Calculated properties

| Crystal | Space group | Case | Functional | Remark | V/N [A^3/atom] |
|---|---|---|---|---|---|
| Rb2HgF5 | P4/mmm | - | hybrid DFT (HSE06) | - | 21.8 |
| ZnCd2Al2Se6 | P1 | - | DFT (PBEsol) | - | 25.7 |
| Al4N3P | P-43m | +0.75% biaxial strain in the (001) plane | MS0 | - | 12.7 |
| HfAuIn | F-43m | - | DFT (r2SCAN) | - | 22.2 |
| NbRu2RhAl2 | P4mm, tetragonal | - | PET-OMat-S (machine-learned potential) | - | 14.5 |
| In4P2AsSb | P3m1, trigonal | - | vdW-DF2 | - | 32.3 |
| MgAuCuSn | F-43m, cubic | - | BEEF-vdW | - | 19.0 |
| GeSi5 | I-4m2 | - | DFT (r2SCAN) | - | 20.5 |
| LuNiZn4 | P-6m2, hexagonal | - | MACE-MPA-0 (machine-learned potential) | - | 15.5 |
| KTlO2 | P63/mmc, hexagonal | - | DFT (r2SCAN) | - | 15.7 |
| Pb2HfTiO6 | Imm2, orthorhombic | under 12 GPa pressure | DFT (PBEsol) | - | 12.8 |
| BaZn | Cmcm | - | MACE-MPA-0 (machine-learned potential) | doubtful: it relaxed to a cell whose proportions differ from the given one's by over 8% | 35.8 |